Computed values

Crystal  Symmetry  System  Functional  Result
Ca2Pt3Rh  R-3m  -  PBEsol  ρλ figure of merit for basal-plane transport 17.59 10⁻¹⁶ Ω m²; c-axis resistivity scaling figure of merit (ρ0λ) 19.23 10⁻¹⁶ Ω m²; Poisson's ratio from the Hill-averaged bulk and shear moduli 0.294; isotropic aggregate VP 4.579 km s⁻¹; speed of sound (shear waves, polycrystal) 2.474 km s⁻¹; elastic-constant Debye temperature TD 313.7 K
BaAgO2  P4/mmm  -  r2SCAN  ρλ figure of merit for basal-plane transport 16.04 10⁻¹⁶ Ω m²; c-axis resistivity scaling figure of merit (ρ0λ) 2545 10⁻¹⁶ Ω m²
Hf2CCd  R3m  on the lattice of Hf2CSn  PBEsol  ρλ figure of merit for basal-plane transport 12.51 10⁻¹⁶ Ω m²; c-axis resistivity scaling figure of merit (ρ0λ) 22.85 10⁻¹⁶ Ω m²
Mg2ZrIn  P4/mmm  -  r2SCAN  ρλ figure of merit for basal-plane transport 18.84 10⁻¹⁶ Ω m²; c-axis resistivity scaling figure of merit (ρ0λ) 17.44 10⁻¹⁶ Ω m²
BaZn2PtAu  I4mm  -  PBEsol  ρλ figure of merit for basal-plane transport 13.46 10⁻¹⁶ Ω m²; c-axis resistivity scaling figure of merit (ρ0λ) 14.73 10⁻¹⁶ Ω m²; Poisson's ratio from the Hill-averaged bulk and shear moduli 0.388; isotropic aggregate VP 3.152 km s⁻¹; speed of sound (shear waves, polycrystal) 1.349 km s⁻¹; elastic-constant Debye temperature TD 164.1 K
Pt3Cu  I4/mmm  -  r2SCAN  ρλ figure of merit for basal-plane transport 6.963 10⁻¹⁶ Ω m²; c-axis resistivity scaling figure of merit (ρ0λ) 9.753 10⁻¹⁶ Ω m²
Y3Zn  P4/mmm  -  r2SCAN  ρλ figure of merit for basal-plane transport 18.38 10⁻¹⁶ Ω m²; c-axis resistivity scaling figure of merit (ρ0λ) 25.07 10⁻¹⁶ Ω m²
HfSb2  I4/mmm  -  PBEsol  ρλ figure of merit for basal-plane transport 12.42 10⁻¹⁶ Ω m²; c-axis resistivity scaling figure of merit (ρ0λ) 9.727 10⁻¹⁶ Ω m²
CaPtN  P4/mmm  -  r2SCAN  ρλ figure of merit for basal-plane transport 138.6 10⁻¹⁶ Ω m²; c-axis resistivity scaling figure of merit (ρ0λ) 4.346 10⁻¹⁶ Ω m²
ordered Al0.5Ga0.5Pt  I4/mmm  -  WC  ρλ figure of merit for basal-plane transport 8.074 10⁻¹⁶ Ω m²; c-axis resistivity scaling figure of merit (ρ0λ) 7.920 10⁻¹⁶ Ω m²
Y2Rh3Al  R-3m  -  PBEsol  ρλ figure of merit for basal-plane transport 21.54 10⁻¹⁶ Ω m²; c-axis resistivity scaling figure of merit (ρ0λ) 10.46 10⁻¹⁶ Ω m²; Poisson's ratio from the Hill-averaged bulk and shear moduli 0.335; isotropic aggregate VP 5.097 km s⁻¹; speed of sound (shear waves, polycrystal) 2.539 km s⁻¹; elastic-constant Debye temperature TD 327.5 K
MoGa2Al  I4/mmm  -  r2SCAN  ρλ figure of merit for basal-plane transport 12.56 10⁻¹⁶ Ω m²; c-axis resistivity scaling figure of merit (ρ0λ) 7.506 10⁻¹⁶ Ω m²